Computed values

shorted capacitor of tetragonal (P4mm) BaTiO3 (001) between Ru(0001) electrodes, 11 cation planes thick, ending in BaO, hcp Ru strained to fit the film, single domain, planes counted from the interface that the polarization points away from
functional: r2SCAN+rVV10
remark: not checked against measurements; an interface reacted
out-of-plane polar cation–anion displacement in cation layer 1: 0.64 Å
out-of-plane polar cation–anion displacement in cation layer 2: 0.20 Å
out-of-plane polar cation–anion displacement in cation layer 3: 0.13 Å
out-of-plane polar cation–anion displacement in cation layer 4: 0.15 Å
out-of-plane polar cation–anion displacement in cation layer 5: 0.14 Å
out-of-plane polar cation–anion displacement in cation layer 6: 0.15 Å

one adsorbed Ti atom on an Hf(0001) substrate
functional: PBEsol
remark: the same calculation in r2SCAN+rVV10 missed its lab check on metal adatoms
adatom binding energy relative to the free atom (negative = bound): -4.578 eV